Calculated properties

AgCoIO6 (space group C2); DFT (r2SCAN); hole mass (at 8° from c): 3.7 m_e; hole mass (along b): 5.5 m_e; hole mass (at 8° from the normal to the bc plane): 9.6 m_e
LaSF (space group P6₃/mmc); DFT (r2SCAN); hole mass (in the ab plane): 1.8 m_e; hole mass (along c): 1.0 m_e
marcasite RuP₂; DFT (r2SCAN); hole mass (along b): 0.31 m_e; hole mass (along c): 0.37 m_e; hole mass (along a): 0.38 m_e
CaThV2O8 (space group I-4m2); DFT (r2SCAN); hole mass (in the ab plane): 3.4 m_e; hole mass (along c): 5.6 m_e
CsCe₂AgS₅ (space group I4/mcm); r²SCAN+rVV10; hole mass (in the ab plane): 0.94 m_e; hole mass (along c): 0.88 m_e
Pb3(PO4)2 (space group C2/c); DFT (r2SCAN); hole mass (along b): 1.1 m_e; hole mass (at 13° from [101]): 1.3 m_e; hole mass (along [10−1]): 7.7 m_e
NaBeN (space group Cmce); DFT (r2SCAN); hole mass (along b): 1.4 m_e; hole mass (along c): 1.5 m_e
C₁₄H₂₀N₆O₈S₂Zn (space group P-1); r²SCAN+rVV10; hole mass (at 10° from [10−1]): 4.4 m_e; hole mass (at 11° from [101]): 4.8 m_e; hole mass (at 7° from the normal to the ac plane): 49 m_e
RbTi₂Br₆ (space group C2/m); r²SCAN+U+rVV10; hole mass (along b): 1.9 m_e; hole mass (along a): 4.4 m_e
TlH2PO4 (space group P21/c); DFT (r2SCAN); hole mass (at 6° from the normal to the bc plane): 1.9 m_e; hole mass (along b): 2.4 m_e; hole mass (at 6° from c): 3.7 m_e
RbMgFeF₆ (space group Imma); r²SCAN+U; hole mass (along a): 11 m_e
KCeTe4 (space group P4/nbm); r²SCAN+rVV10; hole mass (in the ab plane): 1.1 m_e